Within rev-vdW-DF2, trigonal Nb3TeI7 in P3m1 (uniaxial [11-20] strain of -0.8%) is found to have an electron effective mass m* of 0.77 mₑ.